{"compound": "amorphous form of Ti38B25N37", "system": "nspin = 1, connectivity from covalent radii with 0.45 Å tolerance on their sum", "method": "DFT-r2SCAN", "remark": "a learned potential made the glass", "mean number of N nearest neighbours per Ti atom": 4.15, "average number of Ti neighbors around Ti": 7.93}